Q: What does r²SCAN+rVV10 give for a surface Cu atom (bonded to H and 8 Cu; level with the adsorbate-free surface's top heavy atom) beside reacted SiH3(NiPr2) (split into C6H16NSi (on Cu) and H (on Cu)) on adsorbate-free Cu(100) (at a coverage of 0.99/nm²) (remark: other products may be lower)?
A: The d_Cu-H is 1.64 Å, the minimum Cu–Cu bond length is 2.50 Å and the maximum Cu–Cu bond length is 2.55 Å.

Task: estimate the HSE06 result for Mg on Si's site next to Si on N's site in beta-Si3N4 (P63/m) (on the N site with 3 Si neighbours at a mean 1.73 Å, net spin 0 μB at charge +1 and 1 μB at charge 0) (remark: such energies were too low in their lab check).
Answer: vertical emission energy for radiative electron capture at charge state +1 1.75 eV, vertical optical ionization energy, electron to the conduction band, initial charge state 0 3.70 eV, vertical emission energy for recombination of a valence band hole with the defect in charge state 0 2.07 eV and vertical absorption energy for exciting a valence band electron to the defect at charge +1 4.02 eV

Task: estimate the rev-vdW-DF2//r²SCAN+rVV10 result for the reaction Mg(SCH3)* + CH3SH(g) → Mg(SCH3)2* + H* (on O) at a top Mg atom (originally bonded to 5 O) on bare MgO(100) (1.41 nm² cell) (remark: not checked against measurements; a state may be metastable).
Answer: ligand uptake energy (negative = exothermic) -0.07 eV

Task: estimate the ωB97M-V//r²SCAN+rVV10 result for the reaction Ni* + 2 Cl* + 2 THF(g) → NiCl2(THF)2(g) at the added Ni atom (originally bonded to 4 Cl) on NiCl2(10-14) with a single NiCl2 unit added (surface unit cell of 1.44 nm²) (remark: not checked against measurements).
Answer: energy change of the overall reaction per etched atom -0.59 eV

Task: estimate the r²SCAN+rVV10 result for the ligand transfer F* + NbCl5 → Cl* + NbFCl4, which hands Cl to a top Zr atom (originally bonded to 5 F and 3 O) on fluorinated (-111) surface of monoclinic ZrO2 with 18.0 F atoms per nm² (surface unit cell of 1.33 nm²) (remark: not checked against measurements; other bonds change too; the product has a lower form; the starting site has a lower form; the surface is metastable, as it has a lower form).
Answer: net reaction energy including product desorption, relative to the separated reactants 0.96 eV and product desorption energy 1.28 eV

Task: estimate the LAK on r²SCAN+rVV10 geometries result for 2H-WS2 (P63/mmc) with F on 2.08% of the S sites (7.7×10²⁰ cm⁻³) (bulk layered crystal, periodic array of neutral dopants, at the undoped r2SCAN+rVV10 lattice, site symmetry m, no spin-orbit coupling) (remark: not checked against measurements; another form is close in energy, and other methods may prefer it).
Answer: net magnetic moment per dopant 1 Bohr magnetons, F local moment 0.05 Bohr magnetons and moment carried by the atoms neighbouring fluorine 0.76 Bohr magnetons

Task: estimate the RPBE//rev-vdW-DF2 result for the surface reaction Ta(CH3O)4(NH)* → Ta(CH3O)4* + NH* on the N termination of ε-phase TaN(10-11) (remark: this method puts whole depositions too far uphill).
Answer: reaction energy relative to isolated adsorbed species, without coadsorbate interactions -1.17 eV

Task: estimate the r²SCAN+rVV10 result for a free-standing (100) film of 6 cation layers cut from polar orthorhombic (Pca21) HfO2 (polar axis c, with 1 × (3 O replaced by 2 N) on each face per 25 Å² cell) (remark: not checked against measurements).
Answer: surface stress component parallel to the 5.01 Å lattice vector (positive = tensile) -2.78 N/m, τ_⊥ (surface stress normal to the 5.01 Å cell edge, tension positive) -1.62 N/m and magnitude of the surface shear stress along the 5.01 Å cell edge 4.94 N/m

Q: What does HSE06 give for the F-F pair (F_O–F_O) in theta-aluminum oxide (C2/m, #12) (charge +1, spin 1/2, on the O site with 3 Al at a mean 1.83 Å and the O site with 3 Al at a mean 1.79 Å, about C1 symmetry, nucleus: O with 3 Al at 1.75 to 1.86 Å, 3.39 Å from the atom with the most spin) (remark: this charge is never the stable one)?
A: The PAW-sphere p spin population of the atom is 0.030 electrons.

Task: estimate the rev-vdW-DF2 result for Nb_3 on clean Si(100)-p(2×2) with buckled dimers (lowest-lying isomer found, unreacted with the support) (remark: the same calculation in r2SCAN+rVV10 missed its lab check; may include a change of the surface itself; an atom lies within the surface; the intact adatom is only metastable; a much lower form may have been missed; rests on an intact structure that is metastable against reacting with the surface; the flat form isn't level).
Answer: cluster binding energy per atom vs. separated adatoms on the surface (positive = bound) 0.26 eV and single-atom removal energy, referenced to an isolated adatom on the surface 0.97 eV

Task: estimate the HSE06-D3(BJ)//r²SCAN+rVV10 with a CCSD(T) cluster correction result for the reaction SnH3* + H* → SnH2* + H2(g) (elimination from an adsorbed fragment; the group's H leaves with the other site's H) at the two atoms of one dimer (Ge-SnH3 and Ge-H) on 2×1-reconstructed Ge(001), otherwise H-terminated (surface cell area 2.56 nm²) (remark: not checked against measurements; the path's product lies well above the lowest).
Answer: reverse activation energy from the adsorbed products 0.17 eV

Q: What does r²SCAN+rVV10 give for the band of the bend of OH bonded to Si (mixed with the Si-O stretch of OH bonded to Si; motion of the slab's own bonds; the higher in wavenumber of 2 such; 2 modes per cell) at the reacting site before the step O-SiMe3* + HfCl4 → O-HfCl3* + SiMe3Cl (earlier: SiMe3(NMe2) binds at O-H and loses NMe2 as HNMe2) on α-cristobalite SiO2(101) with 4.9 single silanols per nm² (1.6 nm² cell)?
A: The weight of the assigned motion in the band is 45 %.

Q: What does LAK on r²SCAN geometries give for a Ga atom (bonded to 4 O; 3.61 Å from the defect) at an O vacancy (charge 0; the missing O was bonded to 3 In; nearest metals In at 1.6 Å, In at 1.8 Å, In at 2.3 Å, Ga at 3.6 Å and In at 3.8 Å) in amorphous indium gallium oxide with an atomic In:Ga ratio of 3:1 (remark: such values missed their lab check; a learned potential made the glass)?
A: The ⁷¹Ga quadrupole coupling constant (C_Q) is -9.4 MHz.

Q: What does HSE06 give for the Be-C pair (Be_Ga–C_O) in β-gallium(III) oxide (most stable geometry for each charge state) (remark: its two charges lie on unlike sites or axes; not checked against measurements)?
A: The E(+/3+) - E_VBM is 2.95 eV, the pressure coefficient of the energy separation from the VBM up to the (+3/+1) level is -6 meV/GPa and the pressure coefficient of the (+3/+1) transition level relative to the conduction band, as depth below the CBM is 52 meV/GPa.

Q: What does PBEsol give for cerium-doped HfO2 in the polar Pca2_1 phase, Ce on 12.5% of cation sites ((111) thin film, in-plane biaxial strain 0%, one Hf28Ce4O64 quasirandom supercell, homogeneous ferroelectric switching along the Pbcm path in which O²⁻ penetrates the cation planes) (remark: not checked against measurements)?
A: The ferroelectric switching energy barrier is 166.6 meV per formula unit, the energy difference between the reversed and initial states at fixed dopant positions is -0.3 meV per formula unit and the P_s = ΔP/2 along the c axis is 71.5 μC/cm2.

Task: estimate the HSE06 on r²SCAN geometries result for an O atom (bonded to 2 Ga and 1 Zn; 3.50 Å from the defect) at interstitial H (charge -1; as H on metal; nearest metals Zn at 1.7 Å, Ga at 1.7 Å, Zn at 2.5 Å, Ga at 2.9 Å and Ga at 3.1 Å) in amorphous Ga-Zn oxide (Ga:Zn = 5:1) (remark: such values missed their lab check; a learned potential made the glass; usually not the lowest form at this charge).
Answer: C_Q (e²qQ/h) of ¹⁷O -5.54 MHz